Computed values

Compound	Space group	System	Method	Remark	Result
H3 Li1 Mg1	No. 148	-	WC	-	mean electron effective mass 0.50 electron masses
Ag1 Au1 Mg1 Sr1(11-20)	No. 160	thickness t = 9.4 Å	r2SCAN+SOC	-	work function 3.46 eV
Al1 Co1 Ir1 Mg1(110)	No. 216	thickness t = 12.6 Å	r2SCAN meta-GGA	doubtful	work function 4.29 eV
Mo5B2As	I4/mcm	-	r2SCAN meta-GGA	-	formation energy -0.30 eV per atom
Al2 Ni1 Tb1(001)	No. 63	thickness t = 3.4 Å	r2SCAN meta-GGA	-	net magnetic moment 1.64 μB per atom
CsAg3F6	P1	Hg substituting for Ag (site 1 of 3), 1 in 9	r2SCAN meta-GGA	doubtful	net spin moment of the cell 1 μB; largest spin moment on one atom 0.447 μB
CoAgAl	I4mm	(100) surface, 8.7 Å film	r2SCAN meta-GGA	-	work function 4.19 eV
Bi2 Li3 Sm1(10-10)	No. 164	thickness t = 4.1 Å	PBEsol+SOC	-	surface energy 0.81 J/m²